compound & space group & case & theory & density of states within about 0.4 eV of the Fermi level [states/eV per atom] \\
\hline
Sc2HfIr9 & P4/mmm & neutral Ir-on-Sc antisite, 24-atom cell & GGA-PBEsol & 0.763 \\